Crystal  Symmetry  Method  Mass density [g/cm^3]  ⟨d_NN⟩ [angstrom]  Unit cell dimension a [angstrom]  b-axis length [angstrom]  c [angstrom]  Average N-site bond length (8 nearest neighbors) [angstrom]
Al4NSb3  Cmmm  r²SCAN  4.969  2.580  7.433  14.97  2.927  2.373